r²SCAN+SOC predicts that electrons in N₆Zn in No. 5 has a Seebeck coefficient at 900 K and a carrier concentration of 1e+18 cm⁻³ of -727 μV/K, a Seebeck coefficient at 900 K and a carrier concentration of 1e+19 cm⁻³ of -529 μV/K, a Seebeck coefficient at 900 K and a carrier concentration of 1e+20 cm⁻³ of -330 μV/K and a Seebeck coefficient at 900 K and a carrier concentration of 1e+21 cm⁻³ of -136 μV/K. r²SCAN+SOC gives holes in In₂Se₃ in No. 9 (remark: The undoped crystal's own electrons and holes change the coefficient by 10 μV/K or more up to 10¹⁸ per cm³ at 900 K, and the second set's often at heavier doping and lower temperature too. Those values hang on the gap, and on giving electrons and holes the same relaxation time. r2SCAN usually makes a gap too narrow. HSE06 gives these bands a gap of 1.43 eV) a Seebeck coefficient at 900 K and a carrier concentration of 1e+18 cm⁻³ of 626 μV/K, a Seebeck coefficient at 900 K and a carrier concentration of 1e+19 cm⁻³ of 494 μV/K, a Seebeck coefficient at 900 K and a carrier concentration of 1e+20 cm⁻³ of 301 μV/K and a Seebeck coefficient at 900 K and a carrier concentration of 1e+21 cm⁻³ of 129 μV/K. r²SCAN+SOC gives electrons in In2GaAs3 in I-4m2 (remark: The undoped crystal's own electrons and holes change the coefficient by 10 μV/K or more up to 10¹⁸ per cm³ at 600 K and up to 10¹⁸ at 900 K, and the second set's often at heavier doping and lower temperature too. Those values hang on the gap, and on giving electrons and holes the same relaxation time. r2SCAN usually makes a gap too narrow. HSE06 gives these bands a gap of 0.49 eV) a Seebeck coefficient at 900 K and a carrier concentration of 1e+18 cm⁻³ of -118 μV/K and a Seebeck coefficient at 900 K and a carrier concentration of 1e+19 cm⁻³ of -100 μV/K. HSE06+SOC predicts that electrons in GaInSe₂Te₂Zn in No. 1 has a Seebeck coefficient at 900 K and a carrier concentration of 1e+18 cm⁻³ of -458 μV/K, a Seebeck coefficient at 900 K and a carrier concentration of 1e+19 cm⁻³ of -274 μV/K and a Seebeck coefficient at 900 K and a carrier concentration of 1e+20 cm⁻³ of -152 μV/K. r²SCAN+SOC gives holes in TaP in I41md (remark: The undoped crystal's own electrons and holes change the coefficient by 10 μV/K or more up to 10²⁰ per cm³ at 300 K, up to 10²⁰ at 600 K and up to 10²¹ at 900 K, and the second set's often at heavier doping and lower temperature too. Those values, of which some even have their sign reversed, hang on the overlap, and on giving electrons and holes the same relaxation time. r2SCAN can close a real gap. HSE06 gives these bands no gap) a Seebeck coefficient at 900 K and a carrier concentration of 1e+18 cm⁻³ of -22 μV/K, a Seebeck coefficient at 900 K and a carrier concentration of 1e+19 cm⁻³ of -19 μV/K, a Seebeck coefficient at 900 K and a carrier concentration of 1e+20 cm⁻³ of 4 μV/K and a Seebeck coefficient at 900 K and a carrier concentration of 1e+21 cm⁻³ of 72 μV/K. r²SCAN+SOC predicts that holes in Ca2Ta2O7 in C2/m has a Seebeck coefficient at 900 K and a carrier concentration of 1e+18 cm⁻³ of 857 μV/K, a Seebeck coefficient at 900 K and a carrier concentration of 1e+19 cm⁻³ of 658 μV/K, a Seebeck coefficient at 900 K and a carrier concentration of 1e+20 cm⁻³ of 461 μV/K and a Seebeck coefficient at 900 K and a carrier concentration of 1e+21 cm⁻³ of 268 μV/K. HSE06+SOC predicts that holes in ordered Hg₀.₅Cd₀.₅S in No. 156 has a Seebeck coefficient at 900 K and a carrier concentration of 1e+18 cm⁻³ of 700 μV/K, a Seebeck coefficient at 900 K and a carrier concentration of 1e+19 cm⁻³ of 508 μV/K, a Seebeck coefficient at 900 K and a carrier concentration of 1e+20 cm⁻³ of 314 μV/K and a Seebeck coefficient at 900 K and a carrier concentration of 1e+21 cm⁻³ of 143 μV/K. r²SCAN+SOC predicts that holes in C₃N₆Y₂ in No. 167 has a Seebeck coefficient at 900 K and a carrier concentration of 1e+18 cm⁻³ of 852 μV/K, a Seebeck coefficient at 900 K and a carrier concentration of 1e+19 cm⁻³ of 654 μV/K, a Seebeck coefficient at 900 K and a carrier concentration of 1e+20 cm⁻³ of 455 μV/K and a Seebeck coefficient at 900 K and a carrier concentration of 1e+21 cm⁻³ of 256 μV/K. HSE06+SOC predicts that electrons in AlO₂₄P₆Ta₃ in No. 146 (remark: The electrons are so heavy that they may hop rather than move in bands, which the calculation assumes) has a Seebeck coefficient at 900 K and a carrier concentration of 1e+18 cm⁻³ of -785 μV/K, a Seebeck coefficient at 900 K and a carrier concentration of 1e+19 cm⁻³ of -587 μV/K, a Seebeck coefficient at 900 K and a carrier concentration of 1e+20 cm⁻³ of -388 μV/K and a Seebeck coefficient at 900 K and a carrier concentration of 1e+21 cm⁻³ of -188 μV/K. r²SCAN+SOC predicts that holes in BaO₆TeTi in No. 149 has a Seebeck coefficient at 900 K and a carrier concentration of 1e+18 cm⁻³ of 830 μV/K, a Seebeck coefficient at 900 K and a carrier concentration of 1e+19 cm⁻³ of 632 μV/K, a Seebeck coefficient at 900 K and a carrier concentration of 1e+20 cm⁻³ of 434 μV/K and a Seebeck coefficient at 900 K and a carrier concentration of 1e+21 cm⁻³ of 237 μV/K. HSE06+SOC predicts that electrons in cubic HfO₃Sr has a Seebeck coefficient at 900 K and a carrier concentration of 1e+18 cm⁻³ of -643 μV/K, a Seebeck coefficient at 900 K and a carrier concentration of 1e+19 cm⁻³ of -446 μV/K, a Seebeck coefficient at 900 K and a carrier concentration of 1e+20 cm⁻³ of -256 μV/K and a Seebeck coefficient at 900 K and a carrier concentration of 1e+21 cm⁻³ of -108 μV/K. r²SCAN+SOC gives electrons in Ga2MoO6 in P42/mnm (remark: The undoped crystal's own electrons and holes change the coefficient by 10 μV/K or more up to 10¹⁸ per cm³ at 900 K, and the second set's often at heavier doping and lower temperature too. Those values hang on the gap, and on giving electrons and holes the same relaxation time. r2SCAN usually makes a gap too narrow. HSE06 gives these bands a gap of 2.00 eV) a Seebeck coefficient at 900 K and a carrier concentration of 1e+18 cm⁻³ of -568 μV/K, a Seebeck coefficient at 900 K and a carrier concentration of 1e+19 cm⁻³ of -427 μV/K, a Seebeck coefficient at 900 K and a carrier concentration of 1e+20 cm⁻³ of -237 μV/K and a Seebeck coefficient at 900 K and a carrier concentration of 1e+21 cm⁻³ of -91 μV/K. r²SCAN+SOC gives holes in InGeSe3 in P-31m (remark: The undoped crystal's own electrons and holes change the coefficient by 10 μV/K or more up to 10¹⁸ per cm³ at 900 K, and the second set's often at heavier doping and lower temperature too. Those values hang on the gap, and on giving electrons and holes the same relaxation time. r2SCAN usually makes a gap too narrow. HSE06 gives these bands a gap of 1.38 eV) a Seebeck coefficient at 900 K and a carrier concentration of 1e+18 cm⁻³ of 664 μV/K, a Seebeck coefficient at 900 K and a carrier concentration of 1e+19 cm⁻³ of 528 μV/K, a Seebeck coefficient at 900 K and a carrier concentration of 1e+20 cm⁻³ of 332 μV/K and a Seebeck coefficient at 900 K and a carrier concentration of 1e+21 cm⁻³ of 144 μV/K. HSE06+SOC gives holes in pyrostilpnite Ag₃S₃Sb a Seebeck coefficient at 900 K and a carrier concentration of 1e+18 cm⁻³ of 745 μV/K, a Seebeck coefficient at 900 K and a carrier concentration of 1e+19 cm⁻³ of 546 μV/K, a Seebeck coefficient at 900 K and a carrier concentration of 1e+20 cm⁻³ of 349 μV/K and a Seebeck coefficient at 900 K and a carrier concentration of 1e+21 cm⁻³ of 158 μV/K. HSE06+SOC predicts that holes in Ba₅F₂N₄Zr in No. 38 has a Seebeck coefficient at 900 K and a carrier concentration of 1e+18 cm⁻³ of 715 μV/K, a Seebeck coefficient at 900 K and a carrier concentration of 1e+19 cm⁻³ of 517 μV/K, a Seebeck coefficient at 900 K and a carrier concentration of 1e+20 cm⁻³ of 321 μV/K and a Seebeck coefficient at 900 K and a carrier concentration of 1e+21 cm⁻³ of 147 μV/K. r²SCAN+SOC predicts that electrons in GePtS₂Se in No. 12 has a Seebeck coefficient at 900 K and a carrier concentration of 1e+18 cm⁻³ of -548 μV/K, a Seebeck coefficient at 900 K and a carrier concentration of 1e+19 cm⁻³ of -356 μV/K, a Seebeck coefficient at 900 K and a carrier concentration of 1e+20 cm⁻³ of -185 μV/K and a Seebeck coefficient at 900 K and a carrier concentration of 1e+21 cm⁻³ of -106 μV/K.